First-principles data

Ru1 Y5 (space group P4/mmm) was studied in r²SCAN, where its Y–Ru nearest-neighbor distance equals 2.96 angstrom and its Y–Y nearest-neighbor distance equals 3.23 angstrom.
B12 H12 Mn1 (space group C2/m) was studied in r2SCAN+rVV10, where its B–H nearest-neighbor distance equals 1.18 angstrom and its Mn–H nearest-neighbor distance equals 1.98 angstrom.